Simulation summary

Q: What does optB86b-vdW give for trigonal TiSb<sub>2</sub>Rh<sub>9</sub> [P-3m1, #164] (remark: doubtful: it includes the strain energy of another functional's geometry)?
A: The formation energy is -0.36 eV per atom.

Q: What does DFT (LDA) give for orthorhombic Sr<sub>2</sub>BaSiO<sub>5</sub> [Fmmm, #69] (remark: doubtful)?
A: The hole mass (harmonic mean over directions) is 1.043 m_e.

Q: What does r²SCAN+D3(BJ) give for zinc blende MgSe ((111) biaxial strain, ε = +2.4%)?
A: The volume is 26.6 Å³ per atom.

Task: estimate the SG4 result for cubic La<sub>3</sub>MgO [Pm-3m, #221] (remark: doubtful).
Answer: density of states within about 0.2 eV of the Fermi level 0.681 states/eV per atom